| crystal | case | method | result |
|---|---|---|---|
| Si(100)-(2×1) surface with every surface dimer terminated by one H per atom | etch step (*Si)2(*SiH)SiH + F2(g) → (*Si)2SiHF + *SiHF (F2 breaking the Si-Si dimer bond), 1.18 nm² cell | r2SCAN+rVV10 | length of the new Si-F bond in the product (shorter of two) 1.60 Å; length of the new Si-F bond in the product (longer of two) 1.60 Å |
| α-cristobalite SiO₂(101) slab terminated by 4.9 single Si–OH groups per nm² of surface | etch step (*NH)(*O)2SiF + HF(g) + NH3(g) → (*NH)(*O)SiF2 + *OH + NH3(g) (HF breaking the Si-O back bond, with NH3 as the proton's relay; NH in place of one of the site's O neighbours), 1.63 nm² cell | r2SCAN+rVV10 | length of the new Si-F bond in the product 1.58 Å; length of the new O-H bond in the product 0.97 Å |